Calculated properties

compound & symmetry & theory & excess of the smallest direct bandgap over the fundamental bandgap at the DD-r2SCANH level [eV] \\
\hline
tetragonal BaH2O & P4/nmm & DD-r2SCANH with spin-orbit coupling & 0.00 \\
trigonal rubidium indium molybdate & P-3m1 & DD-r2SCANH with spin-orbit coupling & 0.00 \\
monoclinic ZnCd2Te3 & Cc & DD-r2SCANH with spin-orbit coupling & 0.00 \\
RbInW2O8 & P-3m1 & DD-r2SCANH with spin-orbit coupling & 0.03 \\
orthorhombic Rh2CaO4 & Pnma & DD-r2SCANH with spin-orbit coupling & 0.02 \\
tetragonal lithium calcium orthosilicate & I-42m & DD-r2SCANH & 0.50 \\
rhombohedral ordered Mg0.8Zn0.2Te & R3m & DD-r2SCANH with spin-orbit coupling & 0.00 \\
triclinic MoYN2 & P-1 & DD-r2SCANH with spin-orbit coupling & 0.24 \\